DFT results

formula & method & valence offset (film less substrate) [eV] & conduction offset (film less substrate) [eV] \\
\hline
R3m MoS2(0001) on Pbcn CaB2O4(001) & r²SCAN+rVV10 with HSE06 band edges & 1.42 & -4.39 \\